Relaxed structures from a DFT study of these cases:
- a regular Si-Si bond with added H and NH2 near the interface of nitrided SiO2 on Si(001)
- a regular Si-Si bond near the interface of nitrided SiO2 on Si(001)

They can include metastable forms and reference structures, such as a clean host or a free molecule. Learned potentials proposed many of the starting structures, and made any amorphous part.

A periodic cell (H8N10O79Si169, charge +2), relaxed in HSE06:
266
Lattice="12.1738 0 0 0 12.1738 0 0.1774 0.0424 29.7856" pbc="T T T"
O 0.74 5.756 0.154
O 4.873 9.832 0.19
O 7.218 2.583 0.339
Si 10.7 11.727 0.347
Si 1.61 0.289 0.378
Si 8.764 3.044 0.573
Si 4.028 5.373 0.567
Si 10.769 7.878 0.619
Si 6.364 10.362 0.623
Si 5.782 1.907 0.675
O 1.291 3.408 0.674
Si 3.424 9.27 0.731
Si 8.498 6.987 0.756
Si 0.076 6.333 1.571
Si 9.796 1.256 1.747
Si 1.415 2.199 1.763
Si 10.946 9.876 1.819
Si 4.858 3.657 1.91
Si 8.617 4.954 1.904
Si 3.76 7.281 1.884
Si 7.353 8.64 1.912
Si 6.103 0.03 2.013
Si 2.421 10.929 1.968
Si 11.648 1.829 3.109
Si 10.57 5.428 3.095
Si 1.845 6.744 3.128
Si 8.032 0.604 3.217
Si 6.742 4.311 3.2
Si 5.564 7.906 3.243
Si 9.171 9.277 3.246
Si 0.602 10.289 3.247
Si 3.088 2.956 3.257
Si 4.24 11.629 3.302
Si 9.863 7.315 4.433
Si 0.043 0.011 4.526
Si 7.387 2.461 4.526
Si 11.067 3.635 4.523
Si 2.439 4.871 4.482
Si 6.155 6.093 4.596
Si 1.258 8.492 4.583
Si 4.904 9.746 4.562
Si 3.708 1.231 4.688
Si 8.586 11.016 4.656
Si 1.843 0.604 5.944
Si 5.586 1.842 5.935
Si 9.217 3.063 5.877
Si 0.676 4.258 5.907
Si 4.279 5.475 5.872
Si 8.039 6.704 5.853
Si 11.605 7.902 5.905
Si 3.096 9.116 5.916
Si 6.733 10.361 5.925
Si 10.439 11.595 5.949
Si 8.611 4.889 7.243
Si 7.387 8.513 7.231
Si 9.819 1.252 7.266
Si 1.277 2.449 7.284
Si 4.926 3.671 7.253
Si 0.051 6.084 7.254
Si 3.704 7.286 7.265
Si 11.028 9.734 7.269
Si 2.483 10.939 7.266
Si 6.157 12.179 7.285
Si 8.002 0.607 8.61
Si 11.63 1.849 8.636
Si 3.116 3.046 8.627
Si 6.761 4.287 8.591
Si 10.419 5.49 8.623
Si 1.872 6.685 8.616
Si 5.558 7.899 8.594
Si 9.192 9.123 8.611
Si 0.681 10.317 8.63
Si 4.319 11.557 8.605
Si 7.386 2.446 9.93
Si 0.081 12.166 9.947
Si 3.727 1.202 9.957
Si 11.041 3.682 9.981
Si 2.504 4.879 9.985
Si 6.152 6.091 9.979
Si 9.795 7.305 9.989
Si 1.277 8.493 9.997
Si 4.928 9.726 9.955
Si 8.59 10.944 9.961
Si 1.911 0.572 11.307
Si 5.57 1.819 11.274
Si 9.202 3.08 11.292
Si 4.314 5.533 11.347
Si 7.974 6.676 11.349
Si 3.113 9.097 11.336
Si 6.753 10.343 11.308
Si 10.439 11.532 11.286
Si 0.693 4.248 11.352
Si 11.618 7.901 11.357
Si 9.86 1.229 12.558
Si 4.963 3.66 12.586
Si 1.358 2.395 12.665
Si 8.578 4.843 12.724
Si 12.245 6.07 12.709
Si 7.315 8.504 12.668
Si 11.013 9.743 12.71
Si 2.478 10.913 12.677
Si 6.145 12.176 12.655
Si 3.722 7.344 12.784
Si 8.058 0.657 13.887
Si 11.685 1.706 13.946
Si 3.222 3.018 13.976
Si 6.697 4.269 14.028
Si 9.14 9.112 13.984
Si 4.3 11.528 14.005
Si 10.431 5.429 14.074
Si 1.853 6.703 14.107
Si 0.668 10.302 14.097
Si 5.568 7.97 14.161
Si 3.744 1.179 15.341
Si 7.259 2.366 15.279
Si 11.391 3.598 15.254
Si 2.708 4.864 15.309
Si 8.449 10.997 15.252
Si 9.775 7.292 15.355
Si 6.201 6.072 15.464
Si 4.951 9.857 15.528
Si 12.239 12.13 15.48
Si 1.228 8.507 15.552
H 8.886 4.893 16.253
Si 5.708 1.232 16.614
Si 1.105 3.893 16.603
H 10.896 9.589 16.565
Si 10.339 11.169 16.573
Si 1.876 0.878 16.722
H 10.46 1.875 16.654
N 10.391 2.891 16.698
Si 8.683 3.492 16.7
Si 4.261 5.851 16.734
Si 7.931 6.981 16.739
Si 6.586 11.183 16.688
Si 11.412 8.061 16.819
Si 3.197 8.888 16.806
O 3.72 7.36 17.017
O 7.27 8.504 17.024
O 1.414 2.387 17.208
H 10.826 3.168 17.58
O 0.66 4.836 17.856
H 5.571 1.827 17.969
O 2.277 12.13 18.008
O 4.269 5.181 18.222
O 8.424 3.6 18.282
N 7.197 10.809 18.335
N 9.985 11.198 18.25
N 2.996 9.488 18.436
O 0.391 10.41 18.429
Si 7.025 9.1 18.531
Si 1.939 10.775 18.838
O 5.537 8.762 19.005
Si 8.486 11.695 19.045
O 8.277 1.16 19.115
Si 8.323 6.636 19.051
Si 11.11 7.476 19.263
Si 11.212 10.532 19.314
Si 0.785 5.203 19.436
O 8.061 8.231 19.444
Si 8.188 2.722 19.625
O 7.106 5.724 19.575
O 0.368 6.772 19.593
Si 4.051 8.748 19.616
Si 3.776 5.605 19.721
N 9.898 6.202 19.653
O 3.676 7.205 19.923
O 2.288 4.987 19.966
N 10.928 8.99 20.112
O 6.731 3.166 20.187
O 11.81 4.32 20.16
O 1.954 11.024 20.425
O 11.315 11.712 20.417
O 8.733 11.245 20.576
Si 6.457 4.71 20.664
Si 10.326 4.784 20.685
O 4.864 4.956 20.724
N 9.329 3.304 20.798
O 4.027 9.624 20.974
Si 10.049 11.7 21.443
Si 2.904 10.575 21.666
Si 10.686 9.003 21.862
O 7.298 5.052 21.998
O 9.814 0.928 22.091
O 10.527 5.328 22.203
Si 9.276 2.416 22.341
O 9.391 8.17 22.313
O 3.466 11.935 22.312
O 10.404 10.502 22.426
O 12.011 8.498 22.623
O 2.143 9.695 22.765
O 7.819 2.244 23.043
O 5.828 0.506 23.098
O 10.363 3.029 23.334
Si 10.982 4.501 23.535
O 5.408 5.548 23.503
Si 7.001 5.678 23.461
Si 4.292 0.307 23.582
O 0.409 4.436 23.625
O 7.383 7.241 23.61
Si 0.932 9.121 23.652
Si 8.693 8.182 23.796
Si 6.959 1.233 24.006
O 2.865 5.262 24.038
O 3.83 1.754 24.174
O 8.357 9.678 24.328
O 7.918 0.098 24.579
O 7.753 4.796 24.585
O 1.392 7.923 24.62
O 0.358 10.306 24.566
Si 1.549 4.646 24.745
Si 4.337 5.438 24.677
H 9.613 7.554 24.733
O 4.147 11.372 24.747
O 10.329 5.071 24.885
O 10.276 11.449 25.091
O 6.158 1.963 25.242
Si 8.718 11.018 25.181
Si 4.6 2.455 25.45
O 4.631 4.074 25.495
O 1.865 3.302 25.571
O 4.504 6.782 25.55
Si 8.961 4.659 25.665
Si 11.648 10.929 25.756
O 1.052 5.657 25.876
O 5.345 9.381 25.923
Si 0.865 7.229 25.988
Si 4.342 10.643 26.163
O 9.068 3.164 26.269
O 11.471 7.445 26.255
Si 5.248 7.86 26.505
O 0.334 12.061 26.507
O 2.963 9.995 26.729
O 8.354 10.792 26.731
O 6.723 7.357 26.845
N 3.759 2.049 26.915
O 8.718 5.672 26.871
O 11.245 9.882 26.907
Si 2.278 2.935 27.096
O 1.678 7.779 27.252
O 9.194 8.211 27.289
Si 10.791 8.414 27.347
O 4.827 11.751 27.255
O 10.794 1.506 27.496
Si 8.137 7.016 27.521
Si 9.395 2.284 27.601
Si 12.233 0.851 27.78
H 7.267 1.369 27.812
O 1.148 2.019 27.752
O 4.274 7.954 27.795
Si 2.849 8.736 27.753
N 8.231 1.07 27.867
Si 4.2 0.849 28.061
O 2.328 4.241 28.074
Si 8.439 11.573 28.146
O 11.328 8.108 28.824
O 9.532 3.322 28.854
O 9.858 11.347 28.917
O 2.945 0.422 28.992
O 5.342 1.478 29.02
O 7.942 6.78 29.091
O 7.299 10.874 29.054
H 5.112 5.616 29.194
O 2.554 9.189 29.26
N 0.208 0.113 29.361
Si 2.085 4.691 29.627

A periodic cell (H8N10O79Si169), relaxed in HSE06:
266
Lattice="12.1738 0 0 0 12.1738 0 0.1774 0.0424 29.7856" pbc="T T T"
O 0.738 5.753 0.161
O 4.873 9.837 0.193
O 7.216 2.59 0.334
Si 1.611 0.294 0.384
Si 10.701 11.732 0.352
Si 8.763 3.048 0.575
Si 4.024 5.38 0.576
Si 10.771 7.882 0.622
Si 6.366 10.365 0.631
Si 5.781 1.913 0.68
O 1.29 3.401 0.666
Si 3.425 9.274 0.738
Si 8.499 6.991 0.753
Si 0.074 6.337 1.58
Si 9.794 1.263 1.752
Si 1.411 2.205 1.772
Si 10.944 9.882 1.823
Si 4.858 3.664 1.917
Si 8.615 4.961 1.907
Si 3.756 7.288 1.895
Si 7.352 8.642 1.916
Si 6.102 0.037 2.017
Si 2.421 10.935 1.972
Si 11.643 1.844 3.117
Si 10.563 5.441 3.104
Si 1.839 6.758 3.139
Si 8.028 0.618 3.226
Si 6.739 4.324 3.21
Si 3.084 2.972 3.264
Si 5.56 7.918 3.253
Si 9.166 9.289 3.253
Si 0.598 10.305 3.255
Si 4.237 11.645 3.308
Si 9.858 7.331 4.447
Si 0.039 0.028 4.537
Si 7.382 2.476 4.539
Si 11.06 3.651 4.534
Si 2.434 4.886 4.494
Si 6.152 6.107 4.609
Si 1.252 8.51 4.595
Si 4.899 9.763 4.572
Si 3.705 1.25 4.697
Si 8.578 11.031 4.666
Si 9.209 3.083 5.893
Si 0.667 4.28 5.919
Si 4.274 5.493 5.886
Si 8.032 6.725 5.869
Si 11.599 7.924 5.92
Si 3.088 9.138 5.928
Si 6.722 10.385 5.94
Si 1.84 0.628 5.954
Si 5.58 1.864 5.952
Si 10.43 11.617 5.96
Si 7.38 8.539 7.246
Si 6.144 0.029 7.308
Si 9.809 1.272 7.285
Si 1.266 2.472 7.296
Si 4.923 3.695 7.275
Si 8.603 4.91 7.26
Si 0.045 6.106 7.272
Si 3.695 7.308 7.275
Si 11.02 9.76 7.283
Si 2.48 10.967 7.277
Si 7.989 0.634 8.633
Si 3.103 3.071 8.64
Si 6.756 4.319 8.618
Si 10.409 5.516 8.64
Si 1.867 6.712 8.636
Si 5.547 7.923 8.605
Si 9.183 9.158 8.629
Si 0.675 10.356 8.639
Si 4.303 11.586 8.636
Si 11.62 1.875 8.654
Si 0.065 0.021 9.972
Si 3.688 1.234 9.987
Si 7.372 2.473 9.954
Si 11.03 3.708 10
Si 2.502 4.903 10.005
Si 6.151 6.134 10.006
Si 9.785 7.338 9.999
Si 1.273 8.537 9.999
Si 4.925 9.745 9.972
Si 8.583 10.978 9.992
Si 5.537 1.853 11.287
Si 9.19 3.106 11.315
Si 11.611 7.957 11.347
Si 6.743 10.365 11.333
Si 10.427 11.579 11.325
Si 1.87 0.613 11.359
Si 0.687 4.281 11.368
Si 4.316 5.554 11.371
Si 7.969 6.736 11.382
Si 3.107 9.127 11.351
Si 6.109 0.03 12.65
Si 9.842 1.271 12.61
Si 4.966 3.687 12.629
Si 1.292 2.438 12.729
Si 8.574 4.889 12.724
Si 0.076 6.136 12.678
Si 7.349 8.569 12.738
Si 10.996 9.773 12.728
Si 2.462 10.933 12.701
Si 3.72 7.368 12.799
Si 7.989 0.697 13.881
Si 3.195 3.049 13.993
Si 10.446 5.506 14.013
Si 4.283 11.56 14.025
Si 11.618 1.806 14.064
Si 6.724 4.267 14.065
Si 1.843 6.727 14.111
Si 9.169 9.2 14.096
Si 0.662 10.289 14.105
Si 5.566 7.989 14.174
Si 7.375 2.411 15.343
Si 2.551 4.84 15.335
Si 8.518 11.144 15.315
Si 3.766 1.228 15.367
Si 11.06 3.7 15.374
Si 9.783 7.296 15.354
Si 12.246 12.113 15.437
Si 6.154 6.065 15.461
Si 4.957 9.88 15.535
Si 1.19 8.495 15.573
H 8.607 4.83 16.379
Si 5.761 1.277 16.617
Si 9.095 3.366 16.607
Si 0.881 3.882 16.637
Si 1.854 0.886 16.687
Si 4.178 5.83 16.707
Si 7.935 6.912 16.705
Si 6.607 11.207 16.694
Si 10.254 11.907 16.697
Si 3.186 8.892 16.79
Si 11.385 8.041 16.867
H 10.838 9.424 16.892
O 3.702 7.361 17.012
O 7.256 8.452 17.003
H 11.184 1.823 17.061
N 10.242 1.467 17.195
O 1.291 2.366 17.175
O 0.722 4.847 17.936
H 5.573 1.836 17.982
O 2.275 12.143 17.983
H 10.121 1.467 18.199
O 8.848 3.461 18.249
O 4.225 5.17 18.203
N 9.943 11.148 18.248
N 3.009 9.493 18.431
O 0.409 10.413 18.425
N 7.165 10.773 18.351
Si 7.032 9.055 18.5
Si 1.946 10.787 18.816
Si 8.385 6.622 19
O 5.551 8.71 19.016
Si 8.468 11.618 19.079
O 8.271 1.087 19.206
Si 11.166 7.414 19.242
Si 11.191 10.484 19.249
O 8.093 8.21 19.412
Si 0.824 5.176 19.511
O 7.151 5.729 19.527
Si 8.313 2.694 19.556
Si 4.058 8.726 19.597
Si 3.79 5.583 19.715
N 9.932 6.162 19.663
O 0.406 6.737 19.706
O 3.679 7.184 19.928
O 6.831 3.187 20.024
O 2.328 4.951 20.05
N 10.957 8.947 20.089
O 11.859 4.287 20.246
O 1.983 11.05 20.408
O 11.303 11.658 20.385
Si 6.513 4.69 20.575
O 8.721 11.159 20.616
Si 10.351 4.751 20.686
O 4.919 4.926 20.675
N 9.371 3.259 20.824
O 4.029 9.6 20.968
Si 10.059 11.642 21.426
Si 2.914 10.568 21.638
Si 10.721 8.968 21.82
O 7.308 4.999 21.955
O 9.829 0.865 22.104
O 10.506 5.294 22.225
Si 9.311 2.365 22.334
O 9.422 8.144 22.296
O 3.483 11.92 22.31
O 10.448 10.458 22.422
O 12.029 8.459 22.625
O 2.142 9.709 22.754
O 5.838 0.496 23.098
O 7.854 2.208 23.061
O 10.392 2.975 23.351
Si 7.023 5.644 23.405
Si 10.987 4.46 23.531
O 5.427 5.528 23.483
Si 4.303 0.298 23.573
O 0.419 4.421 23.628
O 7.406 7.207 23.57
Si 0.94 9.114 23.632
Si 8.718 8.146 23.764
Si 6.976 1.21 24.006
O 2.884 5.251 24.028
O 3.84 1.746 24.17
O 8.374 9.634 24.333
O 7.769 4.773 24.549
O 7.899 0.052 24.598
O 1.422 7.931 24.619
O 0.364 10.29 24.567
Si 1.563 4.642 24.733
Si 4.361 5.426 24.656
H 9.621 7.51 24.715
O 4.157 11.376 24.755
O 10.348 5.024 24.899
O 10.274 11.428 25.094
O 6.169 1.945 25.243
Si 8.72 10.979 25.179
Si 4.614 2.446 25.443
O 4.65 4.066 25.486
O 4.526 6.772 25.533
O 1.881 3.303 25.568
Si 8.959 4.635 25.645
Si 11.652 10.913 25.749
O 1.082 5.659 25.867
O 5.35 9.38 25.921
Si 0.887 7.23 25.975
O 11.492 7.434 26.249
Si 4.349 10.644 26.164
O 9.045 3.146 26.271
Si 5.257 7.854 26.492
O 0.328 12.052 26.505
O 2.972 9.994 26.734
O 8.364 10.764 26.737
O 8.704 5.653 26.85
O 6.732 7.361 26.845
N 3.768 2.047 26.912
O 11.257 9.869 26.909
Si 2.286 2.933 27.092
O 1.686 7.777 27.252
O 9.211 8.188 27.276
Si 10.807 8.398 27.342
O 4.831 11.747 27.264
O 10.796 1.506 27.496
Si 8.147 7.001 27.509
Si 9.39 2.274 27.601
O 1.151 2.014 27.736
Si 12.234 0.848 27.776
H 7.268 1.348 27.801
O 4.281 7.944 27.782
Si 2.859 8.732 27.752
N 8.233 1.053 27.868
Si 4.203 0.851 28.063
O 2.331 4.235 28.077
Si 8.445 11.557 28.146
O 11.333 8.097 28.823
O 9.528 3.315 28.852
O 9.865 11.342 28.917
O 2.945 0.431 28.994
O 5.342 1.483 29.023
O 7.958 6.772 29.081
O 7.305 10.865 29.058
H 5.103 5.627 29.199
O 2.566 9.184 29.259
N 0.209 0.118 29.36
Si 2.084 4.691 29.631

A periodic cell (H8N10O79Si169, charge +1, net moment 1 μB), relaxed in HSE06:
266
Lattice="12.1738 0 0 0 12.1738 0 0.1774 0.0424 29.7856" pbc="T T T"
O 0.741 5.751 0.151
O 4.874 9.832 0.187
O 7.221 2.583 0.334
Si 10.705 11.723 0.346
Si 1.614 0.287 0.378
Si 8.768 3.041 0.572
Si 4.028 5.37 0.567
Si 10.772 7.877 0.617
Si 6.367 10.359 0.621
Si 5.786 1.906 0.674
O 1.29 3.401 0.669
Si 3.425 9.269 0.728
Si 8.502 6.984 0.752
Si 0.077 6.33 1.569
Si 9.799 1.254 1.747
Si 1.415 2.196 1.764
Si 10.948 9.874 1.819
Si 4.86 3.655 1.91
Si 8.62 4.952 1.903
Si 3.76 7.28 1.882
Si 7.354 8.636 1.909
Si 6.106 0.029 2.011
Si 2.424 10.927 1.968
Si 11.649 1.829 3.11
Si 10.57 5.428 3.095
Si 1.845 6.744 3.127
Si 8.034 0.604 3.218
Si 6.743 4.311 3.201
Si 5.564 7.906 3.242
Si 9.171 9.277 3.245
Si 0.604 10.29 3.247
Si 3.089 2.957 3.257
Si 4.243 11.63 3.301
Si 9.863 7.317 4.434
Si 0.044 0.011 4.528
Si 7.388 2.462 4.528
Si 11.066 3.637 4.523
Si 2.439 4.872 4.483
Si 6.155 6.094 4.597
Si 1.258 8.493 4.584
Si 4.905 9.748 4.562
Si 3.709 1.232 4.689
Si 8.586 11.016 4.656
Si 1.844 0.606 5.946
Si 5.586 1.844 5.938
Si 9.217 3.066 5.881
Si 0.674 4.262 5.907
Si 4.279 5.476 5.873
Si 8.038 6.707 5.855
Si 11.604 7.905 5.907
Si 3.095 9.119 5.916
Si 6.733 10.363 5.927
Si 10.439 11.597 5.951
Si 8.611 4.893 7.246
Si 7.388 8.517 7.235
Si 9.818 1.254 7.27
Si 1.273 2.453 7.283
Si 4.926 3.674 7.256
Si 0.049 6.087 7.257
Si 3.703 7.29 7.265
Si 11.028 9.737 7.273
Si 2.482 10.941 7.269
Si 6.157 12.181 7.288
Si 8.001 0.609 8.614
Si 11.628 1.852 8.64
Si 3.11 3.051 8.626
Si 6.761 4.293 8.594
Si 10.417 5.496 8.629
Si 1.871 6.694 8.617
Si 5.556 7.902 8.595
Si 9.193 9.128 8.617
Si 0.68 10.322 8.635
Si 4.317 11.559 8.609
Si 7.385 2.45 9.93
Si 3.713 1.207 9.954
Si 11.038 3.686 9.984
Si 2.503 4.888 9.983
Si 6.155 6.099 9.984
Si 9.796 7.312 9.998
Si 1.274 8.499 10.003
Si 4.928 9.727 9.959
Si 8.591 10.949 9.97
Si 0.076 12.17 9.956
Si 1.905 0.575 11.319
Si 5.556 1.828 11.261
Si 9.2 3.078 11.295
Si 0.693 4.261 11.35
Si 4.312 5.543 11.347
Si 3.11 9.106 11.341
Si 6.753 10.341 11.311
Si 10.438 11.537 11.302
Si 7.973 6.689 11.36
Si 11.617 7.914 11.37
Si 9.854 1.235 12.573
Si 4.959 3.667 12.583
Si 6.127 12.185 12.631
Si 1.348 2.41 12.664
Si 8.577 4.845 12.721
Si 12.244 6.077 12.713
Si 7.335 8.519 12.692
Si 11.013 9.752 12.731
Si 2.461 10.911 12.693
Si 3.719 7.35 12.786
Si 8.024 0.652 13.868
Si 11.69 1.715 13.958
Si 3.219 3.024 13.974
Si 6.694 4.27 14.025
Si 9.156 9.125 14.031
Si 4.297 11.531 13.995
Si 10.425 5.434 14.073
Si 1.852 6.718 14.115
Si 0.663 10.297 14.133
Si 5.567 7.978 14.159
Si 3.751 1.184 15.333
Si 7.268 2.368 15.272
Si 11.383 3.611 15.262
Si 2.706 4.873 15.305
Si 8.476 11.036 15.257
Si 9.797 7.283 15.368
Si 6.199 6.076 15.459
Si 4.952 9.866 15.525
Si 12.235 12.142 15.483
Si 1.198 8.489 15.579
H 8.832 4.921 16.272
Si 5.716 1.235 16.606
Si 1.105 3.902 16.603
Si 10.202 11.737 16.6
Si 1.877 0.887 16.706
H 10.409 1.92 16.698
N 10.385 2.963 16.708
Si 8.673 3.509 16.702
Si 4.26 5.857 16.73
Si 7.935 6.978 16.727
Si 6.601 11.187 16.679
Si 3.188 8.891 16.795
H 10.831 9.452 16.847
Si 11.387 8.064 16.866
O 3.731 7.369 17.018
O 7.26 8.495 17.017
O 1.432 2.399 17.202
H 10.818 3.259 17.584
O 0.671 4.83 17.871
H 5.561 1.837 17.957
O 2.292 12.144 17.995
O 4.262 5.185 18.221
N 9.96 11.226 18.243
O 8.383 3.57 18.282
N 7.18 10.799 18.337
N 3.001 9.499 18.428
O 0.404 10.428 18.413
Si 7.022 9.089 18.525
Si 1.942 10.79 18.824
Si 8.328 6.626 19.038
O 5.538 8.737 19.012
Si 8.471 11.683 19.054
O 8.225 1.141 19.167
Si 11.128 7.434 19.231
Si 11.193 10.511 19.249
O 8.059 8.218 19.437
Si 0.788 5.177 19.455
Si 8.161 2.707 19.631
O 7.103 5.718 19.564
N 9.893 6.169 19.647
Si 4.045 8.744 19.602
Si 3.767 5.605 19.719
O 0.368 6.734 19.657
O 3.649 7.205 19.916
O 2.294 4.959 19.982
N 10.931 8.965 20.074
O 6.713 3.168 20.207
O 11.808 4.281 20.164
O 1.97 11.043 20.414
O 11.314 11.668 20.391
O 8.722 11.213 20.583
Si 6.453 4.719 20.658
Si 10.321 4.764 20.673
O 4.862 4.976 20.729
N 9.321 3.285 20.794
O 4.026 9.614 20.969
Si 10.056 11.668 21.417
Si 2.906 10.573 21.65
Si 10.698 8.986 21.816
O 7.301 5.061 21.992
O 9.827 0.897 22.078
O 10.525 5.306 22.198
Si 9.294 2.387 22.324
O 9.403 8.155 22.292
O 3.474 11.927 22.312
O 10.415 10.477 22.411
O 12.017 8.484 22.601
O 2.141 9.701 22.756
O 7.842 2.226 23.047
O 5.836 0.505 23.092
O 10.384 3 23.321
Si 10.988 4.478 23.52
O 5.419 5.559 23.509
Si 7.014 5.678 23.456
Si 4.302 0.301 23.575
O 0.416 4.427 23.622
O 7.407 7.235 23.622
Si 0.927 9.115 23.628
Si 8.723 8.175 23.777
Si 6.97 1.225 24
O 2.875 5.255 24.032
O 3.836 1.747 24.172
O 8.377 9.665 24.325
O 7.91 0.08 24.587
O 7.755 4.783 24.579
O 1.389 7.922 24.608
O 0.355 10.297 24.554
Si 1.556 4.642 24.737
Si 4.344 5.435 24.675
H 9.652 7.552 24.711
O 4.166 11.37 24.748
O 10.336 5.043 24.877
O 10.279 11.452 25.09
O 6.167 1.958 25.237
Si 8.725 11.007 25.176
Si 4.609 2.45 25.444
O 4.639 4.069 25.49
O 1.872 3.3 25.567
O 4.5 6.776 25.557
Si 8.965 4.644 25.654
Si 11.651 10.921 25.744
O 1.068 5.656 25.87
O 5.353 9.375 25.927
Si 0.872 7.228 25.976
Si 4.353 10.641 26.162
O 9.066 3.152 26.269
O 11.478 7.428 26.256
Si 5.252 7.853 26.506
O 0.338 12.049 26.504
O 2.972 9.995 26.727
O 8.364 10.779 26.729
O 6.724 7.344 26.849
N 3.767 2.045 26.911
O 8.725 5.662 26.859
O 11.248 9.87 26.894
Si 2.284 2.93 27.091
O 1.682 7.783 27.241
O 9.198 8.2 27.282
Si 10.796 8.404 27.341
O 4.835 11.747 27.258
O 10.8 1.499 27.494
Si 8.143 7.003 27.514
Si 9.399 2.275 27.599
O 1.154 2.01 27.742
Si 2.853 8.736 27.748
Si 12.239 0.842 27.775
H 7.272 1.357 27.807
O 4.277 7.953 27.796
N 8.237 1.059 27.867
Si 4.205 0.848 28.059
O 2.33 4.233 28.073
Si 8.446 11.562 28.143
O 11.33 8.107 28.82
O 9.537 3.314 28.852
O 9.865 11.339 28.914
O 2.95 0.423 28.991
O 5.346 1.479 29.018
O 7.953 6.768 29.085
O 7.305 10.865 29.051
H 5.109 5.613 29.192
O 2.556 9.189 29.256
N 0.213 0.109 29.358
Si 2.085 4.686 29.626
